r2SCAN+rVV10 predicts that CsGaS3 (space group P2_1/c, monoclinic) has a distance to the next valence band of 0.00 eV.
r2SCAN+rVV10 predicts that AcNpN2I (space group P2_1/m, monoclinic) has an energy above hull of 3 meV/atom, a cohesive energy of 5.64 eV/atom, a density of 8.14 g/cm³ and a formation energy with spin-orbit coupling of -1.674 eV/atom.
r2SCAN+rVV10 gives C10H18Cl3N2O5Tb (space group P-1) (remark: 4f levels left out) an energy above hull of 136 meV/atom and a density of 2.10 g/cm³.
r2SCAN shifted to the HSE06 gap predicts that V4Rh5Sb5 (space group I-4) has a refractive index at long wavelengths of 4.58, an electronic permittivity of 21.0, a refractive index at 589 nm of 5.66, a birefringence at long wavelengths of 0.005, a birefringence at 589 nm of 0.348 and an onset of direct absorption at 1 per μm of 1.47 eV.
r2SCAN+rVV10 shifted to the HSE06 gap gives chloraluminite (AlCl3·6H2O) an onset of direct absorption at 1 per μm of 6.88 eV, a computed onset above band gap of 0.22 eV, an onset of direct absorption at 10 per μm of 7.81 eV, a direct absorption at 589 nm of 0.00 per μm and an efficiency of an ideal solar cell 0.5 μm thick by direct absorption of 0.0 %.
r2SCAN shifted to the HSE06 gap gives calcium hydride fluoride (space group F-43m, cubic) a refractive index at long wavelengths of 1.61, an electronic permittivity of 2.59, a refractive index at 589 nm of 1.63, a Abbe number of 43, an onset of direct absorption at 1 per μm of 6.61 eV and a computed onset above band gap of 0.43 eV.
r2SCAN+rVV10 gives KCe2AgSe4 (space group Cmcm, orthorhombic) a field gradient Vzz (K) of 0.56 ×10²¹ V/m², a field gradient's asymmetry (K) of 0.89, a quadrupole coupling size (K) of 0.820 MHz, a highest NQR line (K) of 0.461 MHz, a field gradient Vzz (Ag) of 3.31 ×10²¹ V/m² and a field gradient's asymmetry (Ag) of 0.91.
DFT-r2SCAN gives ScCuSi2 (space group Cmcm) a formation energy of -0.47 eV/atom.
DFT-r2SCAN predicts that La3AgGa3 (space group C2/m, monoclinic) has an electrons per atom (filled shells, Ga 4s) of 1.2, a band centre from the Fermi level (filled shells, Ga 4s) of -6.03 eV, an electrons per atom (filled shells, Ga 4p) of 2.3 and a band centre from the Fermi level (filled shells, Ga 4p) of -1.59 eV.
DFT-r2SCAN predicts that Mg3Au3Zn2 (space group Immm) has a states at Fermi level with spin-orbit coupling of 0.28 per eV per atom.
r2SCAN+U predicts that SrLa3Mn3CrO12 (space group R3, rhombohedral) has a magnetisation of 0.40 T.
DFT-r2SCAN gives Th6Mn23-type Hf6Co23 a nearest neighbours (Co–Co) of 2.33 Å and a nearest neighbours (Hf–Co) of 2.75 Å.